{"formula": "bare β-Mo2N(001)", "case": "ordered monolayer of the amine C18H39N (R-NH2 → RNH2*, R = octadecyl), coverage 5.54 molecules nm⁻², 1 per surface cell", "xc": "r2SCAN+rVV10 on rev-vdW-DF2 geometries", "remark": "not checked against measurements; r2SCAN+rVV10's magnetism here may be an artefact", "bare-substrate work function [eV]": 3.81}
{"formula": "bare Ni(111)", "case": "ordered monolayer of the carboxylic acid C3H6O2 (R-COOH → RCOO* + ½ H2, R = ethyl), 5.5 molecules per nm², 2 per cell", "xc": "optB88-vdW on rev-vdW-DF2 geometries", "remark": "not checked against measurements; noisy by about 0.05 eV", "bare-substrate work function [eV]": 5.38}
{"formula": "bare (111)-oriented iridium surface", "case": "ordered monolayer of the phosphonic acid C18H39O3P (R-PO(OH)2 → RPO3H* + ½ H2, R = octadecyl), coverage 3.93 molecules nm⁻², 1 per surface cell", "xc": "optB88-vdW on rev-vdW-DF2 geometries", "remark": "not checked against measurements; noisy by about 0.05 eV", "bare-substrate work function [eV]": 5.77}
{"formula": "bare tetragonal W2N(001), of the β-Mo2N type", "case": "ordered monolayer of the phosphonic acid C18H39O3P (R-PO(OH)2 → RPO3H* + ½ H2, R = octadecyl), 3.64 molecules per nm², 2 per cell", "xc": "optB88-vdW on rev-vdW-DF2 geometries", "remark": "not checked against measurements; noisy by about 0.05 eV", "bare-substrate work function [eV]": 4.24}
{"formula": "clean NiAl(110) surface", "case": "ordered monolayer of the alkyne C14H26 (R-C≡CH → RCC* + ½ H2, R = dodecyl), coverage 4.33 molecules nm⁻², 1 per surface cell", "xc": "optB88-vdW on rev-vdW-DF2 geometries", "remark": "not checked against measurements; noisy by about 0.05 eV", "bare-substrate work function [eV]": 4.92}
{"formula": "clean RuAl(110) surface", "case": "ordered monolayer of the alkyne C10H18 (R-C≡CH → RCC* + ½ H2, R = octyl), coverage 5.32 molecules nm⁻², 2 per surface cell", "xc": "optB88-vdW on rev-vdW-DF2 geometries", "remark": "not checked against measurements; r2SCAN+rVV10's magnetism here may be an artefact; noisy by about 0.05 eV", "bare-substrate work function [eV]": 4.91}
{"formula": "bare (111)-oriented aluminum surface", "case": "ordered monolayer of the thiol C12H23F3S (R-SH → RS* + ½ H2, R = 12,12,12-trifluorododecyl), coverage 4.15 molecules nm⁻², 2 per surface cell", "xc": "rev-vdW-DF2", "remark": "not checked against measurements", "bare-substrate work function [eV]": 4.23}
{"formula": "bare (111)-oriented rhodium surface", "case": "ordered monolayer of the thiol C11H24S (R-SH → RS* + ½ H2, R = undecyl), coverage 4.02 molecules nm⁻², 1 per surface cell", "xc": "optB88-vdW on rev-vdW-DF2 geometries", "remark": "not checked against measurements; noisy by about 0.05 eV", "bare-substrate work function [eV]": 5.46}
{"formula": "clean RuO2(110) surface", "case": "ordered monolayer of the sulfonic acid C8H18O3S (R-SO3H → RSO3* + H*, R = octyl, H* on a surface anion), coverage 5.1 molecules nm⁻², 2 per surface cell", "xc": "r2SCAN+rVV10 on rev-vdW-DF2 geometries", "remark": "not checked against measurements; r2SCAN+rVV10's magnetism here may be an artefact", "bare-substrate work function [eV]": 5.61}
{"formula": "bare θ-TaN(0001), ending in Ta", "case": "ordered monolayer of the phosphonic acid C10H6F17O3P (R-PO(OH)2 → RPO3H* + ½ H2, R = 1H,1H,2H,2H-perfluorodecyl), 2.69 molecules per nm², 1 per cell", "xc": "r2SCAN+rVV10 on rev-vdW-DF2 geometries", "remark": "not checked against measurements", "bare-substrate work function [eV]": 5.24}
{"formula": "bare (110)-oriented copper surface", "case": "ordered monolayer of the phosphonic acid C12H27O3P (R-PO(OH)2 → RPO3H* + ½ H2, R = dodecyl), coverage 4.46 molecules nm⁻², 2 per surface cell", "xc": "BEEF-vdW on rev-vdW-DF2 geometries", "remark": "not checked against measurements", "bare-substrate work function [eV]": 4.65}
{"formula": "bare (111)-oriented silver surface", "case": "ordered monolayer of the carboxylic acid C3H6O2 (R-COOH → RCOO* + ½ H2, R = ethyl), coverage 4.63 molecules nm⁻², 1 per surface cell", "xc": "optB88-vdW on rev-vdW-DF2 geometries", "remark": "not checked against measurements; noisy by about 0.05 eV", "bare-substrate work function [eV]": 4.77}
{"formula": "bare (111)-oriented platinum surface", "case": "ordered monolayer of the sulfonic acid C10H5F17O3S (R-SO3H → RSO3* + ½ H2, R = 1H,1H,2H,2H-perfluorodecyl), coverage 3.75 molecules nm⁻², 1 per surface cell", "xc": "BEEF-vdW on rev-vdW-DF2 geometries", "remark": "not checked against measurements", "bare-substrate work function [eV]": 5.92}
{"formula": "bare (110)-oriented tantalum surface", "case": "ordered monolayer of the amine C18H39N (R-NH2 → RNH2*, R = octadecyl), coverage 5.21 molecules nm⁻², 2 per surface cell", "xc": "optB88-vdW on rev-vdW-DF2 geometries", "remark": "not checked against measurements; noisy by about 0.05 eV", "bare-substrate work function [eV]": 4.99}
{"formula": "bare (0001)-oriented rhenium surface", "case": "ordered monolayer of the thiol C12H26S (R-SH → RS* + ½ H2, R = dodecyl), coverage 4.36 molecules nm⁻², 2 per surface cell", "xc": "optB88-vdW on rev-vdW-DF2 geometries", "remark": "not checked against measurements; noisy by about 0.05 eV", "bare-substrate work function [eV]": 5.26}
{"formula": "bare (111)-oriented palladium surface", "case": "ordered monolayer of the phosphonic acid C12H27O3P (R-PO(OH)2 → RPO3H* + ½ H2, R = dodecyl), coverage 4.36 molecules nm⁻², 2 per surface cell", "xc": "r2SCAN+rVV10 on rev-vdW-DF2 geometries", "remark": "not checked against measurements; r2SCAN+rVV10's magnetism here may be an artefact", "bare-substrate work function [eV]": 5.34}